{"formula": "Ru(cyclo[CH2CHCHCHCHCH]) adsorbate on O-covered Ru(10-15) at 13.3 O atoms per nm²", "case": "slab cell with a surface area of 1.35 nm²", "xc": "r2SCAN+rVV10//rev-vdW-DF2", "remark": "the same calculation in rev-vdW-DF2 missed its lab check on clean surfaces; the search may have missed a lower arrangement of the layer", "E_form (ref. Ru(s), CH4(g), H2(g)) [eV]": 6.35}
{"formula": "CN adsorbed on Al/Co-terminated CoAl(110) precovered with 14.3 Al per nm²", "case": "0.91 nm² cell", "xc": "rev-vdW-DF2", "remark": "this method missed its lab check on clean surfaces", "E_f [CH4(g)/NH3(g)/H2(g) reference] [eV]": 1.98, "change in E_ads with respect to the pristine surface (positive = less strongly bound) [eV]": 0.35}
{"formula": "interstitial C atom close to the interface between SiO2 and 4H-SiC(11-20)", "case": "6.3 Å into the 4H-SiC from interface 2, bonded to 1 C + 2 Si at charge +2, bonded to 1 C + 3 Si at charge -2, Fermi level at the VBM of 4H-SiC, against graphite", "xc": "HISS", "remark": "one site in one model; not checked against measurements", "defect formation energy E_f for q = +2 [eV]": 3.73, "defect formation energy E_f for q = +1 [eV]": 4.78, "defect formation energy E_f for q = 0 [eV]": 6.59, "defect formation energy E_f for q = -1 [eV]": 9.47, "defect formation energy E_f for q = -2 [eV]": 12.73}
{"formula": "SiH2CH3 adsorbate on the Co/Si-terminated CoSi(100) surface carrying 1.9 C2H5C5H4 per nm²", "case": "slab cell with a surface area of 1.56 nm²", "xc": "rev-vdW-DF2", "remark": "this method missed its lab check on clean surfaces", "E_f [CH4(g)/SiH4(g)/H2(g) reference] [eV]": -1.02}
{"formula": "CCCHCO adsorbed on Ir(100)", "xc": "rev-vdW-DF2", "remark": "this method missed its lab check", "E_f [CH4(g)/H2O(g)/H2(g) reference] [eV]": 4.57}
{"formula": "SiH3 adsorbed on Ru/Si-terminated CsCl-type RuSi(110) precovered with 3.1 PF3 per nm²", "case": "slab cell with a surface area of 0.97 nm²", "xc": "rev-vdW-DF2", "remark": "this method missed its lab check on clean surfaces", "formation energy referenced to gas-phase SiH4 and H2 [eV]": -1.20, "change in E_ads with respect to the pristine surface (positive = less strongly bound) [eV]": 0.13}
{"formula": "N substituting for O near the interface of Al2SiO5 on GaN(0001)", "case": "0.8 Å into the amorphous Al2SiO5 from interface 1, the Ga face, (0001), of GaN against Al2SiO5, at a site bonded to 2 Al + 1 Ga, Fermi level at the VBM of GaN, against N2 molecules and O2 molecules", "xc": "HISS", "remark": "one site in one model; not checked against measurements", "defect formation energy E_f for q = 0 [eV]": 5.05, "defect formation energy E_f for q = -1 [eV]": 7.70}
{"formula": "CHCHCCHC* on Al-terminated NiAl(100)", "xc": "r2SCAN+rVV10//rev-vdW-DF2", "remark": "the same calculation in rev-vdW-DF2 missed its lab check", "formation energy referenced to gas-phase CH4 and H2 [eV]": 5.80}
{"formula": "O interstitial close to the Si(001)/Al2O3 interface", "case": "5.2 Å into the amorphous Al2O3 from interface 2, the lower (001) face of Si against Al2O3, bonded to 2 Al + 1 O at charge 0, bonded to 3 Al at charge -2, Fermi level at the VBM of Si, against O2 molecules", "xc": "DFT-HSE06", "remark": "one site in one model; not checked against measurements", "defect formation energy E_f for q = 0 [eV]": 0.36}
{"formula": "Al(C2H5)Cp adsorbed on Al/Cu-terminated η2-CuAl(001) (axes b < c < a)", "xc": "r2SCAN+rVV10//rev-vdW-DF2", "remark": "the same calculation in rev-vdW-DF2 missed its lab check", "E_form (ref. Al(s), CH4(g), H2(g)) [eV]": 7.14}
{"formula": "CH3CH2C adsorbed on Al-terminated D023-ZrAl3(110)", "xc": "rev-vdW-DF2", "remark": "this method missed its lab check", "formation energy referenced to gas-phase CH4 and H2 [eV]": 2.48}
{"formula": "CH3C(CH2)N adsorbate on Al/Cu-terminated θ-phase CuAl2(101)", "xc": "optB88-vdW//rev-vdW-DF2", "remark": "the same calculation in rev-vdW-DF2 missed its lab check", "E_f [CH4(g)/NH3(g)/H2(g) reference] [eV]": 2.31}
{"formula": "C interstitial near the amorphous Al2O3/amorphous InGaZn4O7 interface", "case": "2.0 Å into the amorphous Al2O3 from interface 2, bonded to 1 Al + 2 O at charge +2, bonded to 2 Al + 1 O at charge 0, Fermi level at the VBM of amorphous InGaZn4O7, against graphite", "xc": "DFT-r2SCAN", "remark": "one site in one model; includes a wider rearrangement of the stack; not converged with the cell's size; not checked against measurements", "defect formation energy E_f for q = +2 [eV]": 0.59}
{"formula": "Mo on Al's site near the interface of amorphous Al2O3 on amorphous InGaZnO4", "case": "0.6 Å into the amorphous Al2O3 from interface 2, at a site bonded to 4 O, Fermi level at the VBM of amorphous InGaZnO4, against bcc Mo and fcc Al", "xc": "DFT-r2SCAN", "remark": "one site in one model; includes a wider rearrangement of the stack; not converged with the cell's size; not checked against measurements", "defect formation energy E_f for q = +2 [eV]": 0.78}
{"formula": "interstitial H near the interface of amorphous Al2O3 on bixbyite In2O3(001)", "case": "2.1 Å into the bixbyite In2O3 from interface 1, bonded to 1 O at charge +1, bonded to 1 In at charge -1, Fermi level at the VBM of bixbyite In2O3, against H2 molecules", "xc": "HISS", "remark": "one site in one model; not converged with the cell's size; not checked against measurements", "defect formation energy E_f for q = -1 [eV]": 5.28}
{"formula": "atomic Al adsorbed on Rh(111) precovered with 11.4 Al per nm²", "case": "1.57 nm² cell", "xc": "RPBE//rev-vdW-DF2", "remark": "the same calculation in rev-vdW-DF2 missed its lab check on clean surfaces; the surface itself rearranges; the layer has a lower arrangement that the search missed; the search may have missed a lower arrangement of the layer", "formation energy, Al(s) reference [eV]": -0.87}
{"formula": "an O vacancy in amorphous In-Ta oxide (In:Ta = 5:1)", "case": "mean over sites, Fermi level at the conduction band minimum, against ½O2", "xc": "DD-PBE0", "remark": "a learned potential made the glass; not checked against measurements; single trapped electrons weren't searched, and may be lower in hybrids; some of its traps are shallow in r2SCAN, and may ionise in a larger cell; at some sites another trap is over 1 eV lower", "E^f (q = 0) [eV]": 3.37}
{"formula": "SiH2Cl/iPr-amd-covered CoSi2(111) (Si-terminated, 1.3 iPr-amd/nm²)", "case": "1.49 nm² cell, iPr-amd: N,N'-diisopropylacetamidinate", "xc": "r2SCAN+rVV10//rev-vdW-DF2", "remark": "the same calculation in rev-vdW-DF2 missed its lab check on clean surfaces", "E_f [SiH4(g)/HCl(g)/H2(g) reference] [eV]": -2.03}
{"formula": "B interstitial close to the Si(001)/Si4O5N2 interface", "case": "0.5 Å into the amorphous Si4O5N2 from interface 2, bonded to 1 O + 2 Si at charge +1, bonded to 1 N + 1 O + 1 Si at charge -1, Fermi level at the VBM of Si, against α-rhombohedral B", "xc": "DFT-r2SCAN", "remark": "one site in one model; not checked against measurements", "defect formation energy E_f for q = 0 [eV]": 2.56}
{"formula": "interstitial O in amorphous Ga-Zn-O with an Ga/Zn atomic ratio of 1/2", "case": "mean over sites, E_F = E_c, versus ½O2", "xc": "DFT-HSE06", "remark": "a learned potential made the glass; not checked against measurements, and a related check on crystals missed", "E^f (q = 0) [eV]": 0.81, "E^f (q = -2) [eV]": -1.88}
{"formula": "H interstitial near the amorphous ZrO2/amorphous Al2O3 interface", "case": "d = 1.9 Å from interface 2 into a-ZrO2, bonding: 1 O (q = +1), 2 Zr (q = -1), E_F = VBM of a-ZrO2, reference: molecular H2", "xc": "DFT-r2SCAN", "remark": "one site in one model; the H stays a proton, with its electrons on the stack's own atoms; not checked against measurements", "defect formation energy E_f for q = 0 [eV]": 0.70}
{"formula": "Al(CH3)Cl* on Al-terminated Ni2Al3(10-11)", "xc": "optB88-vdW//rev-vdW-DF2", "remark": "the same calculation in rev-vdW-DF2 missed its lab check", "ΔE_f [Al(s), CH4(g), HCl(g), H2(g) reference] [eV]": -1.86}
{"formula": "O_As near the interface of Al2O3 on In0.5Ga0.5As(001) with As termination", "case": "4.4 Å into the In0.5Ga0.5As from interface 1, the upper As-terminated (001) face of In0.5Ga0.5As against Al2O3, at a site bonded to 2 Ga + 2 In, Fermi level at the VBM of In0.5Ga0.5As, against O2 molecules and grey As", "xc": "DFT-r2SCAN", "remark": "one site in one model; not checked against measurements", "defect formation energy E_f for q = +1 [eV]": -0.67, "defect formation energy E_f for q = 0 [eV]": -0.25}
{"formula": "Ti(CH2)(CH3)–TiSi2(131) adsorption system (Strukturbericht C54 substrate, Si/Ti termination, Miller indices in the a < b < c setting)", "xc": "rev-vdW-DF2", "remark": "this method missed its lab check", "E_form (ref. Ti(s), CH4(g), H2(g)) [eV]": 0.02}